Computed values

Formula & Case & Functional & Remark & VBM relative to the wurtzite film's VBM (anion-aligned) [eV] & Lowest unoccupied eigenvalue with the wurtzite film's set to zero (anion alignment) [eV] \\
\hline
planar-constrained hexagonal h-AlN with 16.7% of the cations replaced by Zn and 16.7% by Zr & clamped to the wurtzite phase's (0001) plane at -1% biaxial strain, one quasi-random Al32Zn8Zr8N48 cell & HSE06 on r2SCAN+rVV10 geometries & not checked against measurements & 0.49 & -0.43 \\